Formula  Symmetry  Case  Functional  Remark  Result
ordered K₀.₅Na₀.₅Zn₀.₅Cd₀.₅Sb₀.₅As₀.₅  P3m1, No. 156  -  r²SCAN  -  density 4.391 g/cm³; nearest-neighbor distance averaged over all atoms 2.864 Å; cell parameter a 4.511 Å; c-axis lattice parameter 9.367 Å; mean As-site bond distance (CN = 3) 2.620 Å
C15b MgLaNi₄  -  +1.5% (001) biaxial strain  r²SCAN  -  density 7.376 g/cm³; nearest-neighbor distance averaged over all atoms 2.604 Å; minimum first-shell distance around Mg 2.889 Å; largest Mg–ligand distance in the first coordination shell 3.076 Å; out-of-plane strain normal to (001) -1.675 %
CsInSe  P4/nmm, No. 129  -  HSE06  -  density 4.657 g/cm³; nearest-neighbor distance averaged over all atoms 3.397 Å; cell parameter a 5.182 Å; c-axis lattice parameter 8.676 Å; mean In-site bond distance (CN = 12) 3.634 Å
KBiHf₂O₆  R3, No. 146  -  HSE06  -  density 8.344 g/cm³; nearest-neighbor distance averaged over all atoms 2.125 Å; cell parameter a 5.780 Å; c-axis lattice parameter 14.47 Å; mean Hf-site bond distance (CN = 6) 2.089 Å
SrAuBi  P4/nmm, No. 129  -  r²SCAN  -  density 9.042 g/cm³; nearest-neighbor distance averaged over all atoms 3.088 Å; cell parameter a 4.997 Å; c-axis lattice parameter 7.261 Å; minimum distance from Au to any other atom 3.019 Å
Hg₄Ag₃  I4/mmm, No. 139  -  r²SCAN  -  density 13.03 g/cm³; nearest-neighbor distance averaged over all atoms 2.993 Å; cell parameter a 3.167 Å; c-axis lattice parameter 28.60 Å; mean radius of the first coordination shell around the mercury site 3.126 Å
KAuS₂O₈  P-1, No. 2  -  HSE06  -  density 3.945 g/cm³; nearest-neighbor distance averaged over all atoms 1.619 Å; cell parameter a 4.331 Å
SrMnAlIn₂  P4/mmm, No. 123  -  GGA-PBEsol  not the ground state; doubtful  density 5.696 g/cm³; nearest-neighbor distance averaged over all atoms 2.619 Å; cell parameter a 4.979 Å; c-axis lattice parameter 4.693 Å; mean Sr-site bond distance (CN = 12) 3.454 Å
Sc₂Zr₂O₇  Fd-3m, No. 227  -  r²SCAN  -  density 4.786 g/cm³; nearest-neighbor distance averaged over all atoms 2.107 Å; cell parameter a 10.22 Å; mean Zr-site bond distance (CN = 6) 2.067 Å
V₅Ta  P-62m, No. 189  -  r²SCAN  -  density 8.322 g/cm³; nearest-neighbor distance averaged over all atoms 2.623 Å; cell parameter a 4.615 Å; c-axis lattice parameter 4.714 Å; mean V-site bond distance (CN = 12) 2.736 Å
GeC (germanium carbide)  R3m, No. 160  -  r²SCAN  -  density 5.890 g/cm³; nearest-neighbor distance averaged over all atoms 1.978 Å; cell parameter a 3.229 Å; c-axis lattice parameter 63.41 Å; mean Ge-site bond distance (CN = 4) 1.979 Å
KLaTi₂O₆  Amm2, No. 38  -  GGA-PBEsol  -  density 5.208 g/cm³; nearest-neighbor distance averaged over all atoms 2.085 Å; cell parameter a 7.804 Å; b-axis lattice constant 5.496 Å; c-axis lattice parameter 5.496 Å; mean Ti-site bond distance (CN = 6) 1.954 Å